Task: estimate the r2SCAN+rVV10 result for a bilayer of WSSe (Se-W-S from the bottom) on WSSe (S-W-Se from the bottom) with its upper layer shifted 5/12 of the cell's long diagonal from AbA AbA stacking (under a vertical pressure of 1 GPa, sites lettered from the bottom, anions in capitals, AbA BcB is at 1/3) (remark: not checked against measurements).
Answer: generalised stacking-fault enthalpy measured from the AbA BcB registry 10.20 meV per unit cell, interlayer separation measured between the facing planes of atoms 3.256 angstrom and potential step ΔV (upper minus lower vacuum) -30.6 mV